DFT results

- SbBO2F2 [Cc]: r²SCAN+D4 mass density 4.61 g cm⁻³
- orthorhombic CuLaBaTlO5 [Aem2, #39]: r2SCAN meta-GGA cell volume per atom 14.9 Å3/atom
- LiAsO2 [P2/c]: r2SCAN meta-GGA mass density 3.57 g cm⁻³, ΔE vs. competing phases 32 meV/atom, cohesive energy of the solid 4.24 eV/atom
- monoclinic CrFeO4 [P2/c, #13]: r2SCAN meta-GGA mass density 4.94 g cm⁻³, cohesive energy of the solid 4.99 eV/atom